Calculated properties

1. BaPBiO6 [P312]: GGA-PBEsol ε(0) 13.2
2. ScKTe2 [P63/mmc]: BEEF-vdW elastic Debye temperature θD 209.2 K